DFT results

| Crystal | Symmetry | System | Theory | Remark | Energy of formation [eV] |
|---|---|---|---|---|---|
| YCu6Ga6 | C2/m | neutral vacancy on the copper sublattice (V_{Cu}) (site 2 of 2), 26-atom cell, from the pure elements | r2SCAN+SOC | doubtful: it includes the strain energy of another functional's geometry | 0.87 |
| ScNi4Cu | F-43m | neutral vacancy on the copper sublattice (V_{Cu}), 24-atom cell, from the pure elements | LDA | doubtful: it includes the strain energy of another functional's geometry | 1.89 |
| Pb4Se3Te | I4/mmm | neutral interstitial hydrogen (H_{i}), 40-atom cell, from the pure elements | r2SCAN | doubtful | 1.11 |
| Ca2Au8Sn | P-1 | neutral vacancy on the calcium sublattice (V_{Ca}), 33-atom cell, from the pure elements | MACE-MPA-0 (machine-learned potential) | - | 2.94 |
| Ti2Co3Al3 | P4mm | neutral vacancy on the aluminum sublattice (V_{Al}) (12-fold site), 32-atom cell, from the pure elements | PET-OMat-S (machine-learned potential) | - | 1.94 |
| MgCu6Si2 | P4/mmm | neutral magnesium self-interstitial (Mg_{i}), 36-atom cell, from the pure elements | PBEsol | - | 0.25 |
| BaSrSiO4 | P2_1/m | neutral strontium self-interstitial (Sr_{i}), 56-atom cell, from the pure elements | r2SCAN | - | 5.08 |
| neptunium trihydride | P-3m1 | neutral interstitial nitrogen (N_{i}), 48-atom cell, H-rich | HSE06 | doubtful: it includes the strain energy of another functional's geometry | -2.43 |
| PtSnTa2Se8 | P3m1 | neutral Ta vacancy (site 1 of 2), 36-atom cell, from the pure elements | PET-OMat-S (machine-learned potential) | doubtful: it includes the strain energy of another functional's geometry | 2.88 |
| MgScPd6 | P4/mmm | neutral vacancy on the palladium sublattice (V_{Pd}) (next to 8 Pd and 4 Sc), 32-atom cell, from the pure elements | vdW-DF3-opt1 | doubtful: it includes the strain energy of another functional's geometry | 1.78 |
| NbW2Mo3 | Cmmm | neutral W vacancy, 36-atom cell, from the pure elements | r2SCAN+rVV10 | - | 4.12 |
| Y3Sc4AlN8 | P2 | neutral vacancy on the yttrium sublattice (V_{Y}) (site 2 of 3), 32-atom cell, from the pure elements | PET-OMat-S (machine-learned potential) | - | 7.72 |